Calculated properties

We ran rVV10 on Au2CuSn3 (P6_3/mcm) (remark: doubtful: it includes the strain energy of another functional's geometry) and found that its formation energy is -0.06 eV atom⁻¹.
When SnCdO2 (Amm2) is calculated with PBE+D3(BJ), the formation energy is -1.14 eV atom⁻¹.
We ran PBE on InGaPAs (P3m1) and found that its formation energy is -0.28 eV atom⁻¹.
We ran LDA on TaAsO (C2/m) (remark: doubtful: it includes the strain energy of another functional's geometry) and found that its formation energy is -1.33 eV atom⁻¹.
When YAlN2 (R-3m) is calculated with LDA (remark: doubtful: it includes the strain energy of another functional's geometry), the formation energy is -1.61 eV atom⁻¹.
When TaVN2 (P3m1) is calculated with LDA (remark: doubtful: it includes the strain energy of another functional's geometry), the formation energy is -1.33 eV atom⁻¹.
Experimentally, V5Si3 (I4/mcm) has a formation enthalpy of -94 kcal/mol, or -0.51 eV/atom (298 K). When D88 pentavanadium trisilicide is calculated with RPBE (remark: doubtful: it includes the strain energy of another functional's geometry), the formation energy is -0.53 eV atom⁻¹.
When GeSb2STe3 (Imm2) is calculated with LDA (remark: doubtful: it includes the strain energy of another functional's geometry), the formation energy is 0.01 eV atom⁻¹.
When HfVN2 (P-6m2) is calculated with SevenNet-0 (machine-learned potential), the formation energy is -1.30 eV atom⁻¹.
When MoPb2 (I4/mmm) is calculated with PBE, the formation energy is 0.62 eV atom⁻¹.
Experimentally, TiZrO4 (Pbcn) has a formation enthalpy of -2024.1 kJ/mol, or -3.4964 eV/atom (298 K). We ran PBE on TiZrO4 (Pmmn) and found that its formation energy is -3.12 eV atom⁻¹.
When SnGeS2 (Cm) is calculated with LDA, the formation energy is -0.43 eV atom⁻¹.
We ran r2SCAN+D3(BJ) on ZnCdTe2 (P-4m2) and found that its formation energy is -0.52 eV atom⁻¹.
We ran PBE on MnCo4Ni11Al4 (P4/mmm) and found that its formation energy is -0.30 eV atom⁻¹.
When YSi2TaO8 (I-4m2) is calculated with PBEsol, the formation energy is -3.04 eV atom⁻¹.
We ran PBE on BaSrGa2As2 (Pm) (remark: doubtful: it includes the strain energy of another functional's geometry) and found that its formation energy is -0.71 eV atom⁻¹.
When MgCdZn2Se4 (Cm) is calculated with PBEsol, the formation energy is -0.76 eV atom⁻¹.
When Ge2SbAuO5 (P3m1) is calculated with SevenNet-0 (machine-learned potential) (remark: doubtful: it includes the strain energy of another functional's geometry), the formation energy is -0.74 eV atom⁻¹.
We ran PBE on Mn6InGaC2 (P4/mmm) and found that its formation energy is -0.07 eV atom⁻¹.
When YCrGe2 (Cmcm) is calculated with PBEsol, the formation energy is -0.32 eV atom⁻¹.
We ran PBEsol on Cs4Pb3GeBr12 (Im-3m) and found that its formation energy is -1.36 eV atom⁻¹.
We ran PBE on ZrWGeSi3 (Amm2) and found that its formation energy is -0.23 eV atom⁻¹.
We ran PBE on CuPt7 (Fm-3m) (remark: doubtful: it includes the strain energy of another functional's geometry) and found that its formation energy is -0.05 eV atom⁻¹.
We ran PET-MAD-S 1.6+D3(BJ) (machine-learned potential) on In4Te2SeS (P3m1) (ordered P3m1 structure with 12% unlike-atom pairs) and found that its formation energy is -0.56 eV atom⁻¹.
When SrCaV2O6 (Cmcm) is calculated with PBE+U, the formation energy is -2.91 eV atom⁻¹.
When Pt3NbS4Se4 (P3m1) is calculated with r2SCAN (remark: doubtful: it includes the strain energy of another functional's geometry), the formation energy is -0.22 eV atom⁻¹.
We ran PBEsol on MgCdCo2O4 (Pm) and found that its formation energy is -1.20 eV atom⁻¹.
We ran MACE-MPA-0 (machine-learned potential) on Pt4S2Se3Te3 (P3m1) (remark: doubtful: it includes the strain energy of another functional's geometry) and found that its formation energy is -0.33 eV atom⁻¹.
We ran SCAN on SnSSe (P-3m1) (remark: doubtful: it includes the strain energy of another functional's geometry) and found that its formation energy is -0.39 eV atom⁻¹.
We ran PW91 on Lu3Mn3Ga2Si (P-6) (ferromagnetically ordered) (remark: doubtful: it includes the strain energy of another functional's geometry) and found that its formation energy is -0.34 eV atom⁻¹.
We ran r2SCAN+D3(BJ) on MoSTe (R3m) and found that its formation energy is -0.63 eV atom⁻¹.
Experiment gives HfO2 (phase not stated) a formation enthalpy of -271.1 kcal/mol (298 K). We ran SCAN on hafnium oxide (P6_222) (remark: doubtful: it includes the strain energy of another functional's geometry) and found that its formation energy is -3.53 eV atom⁻¹.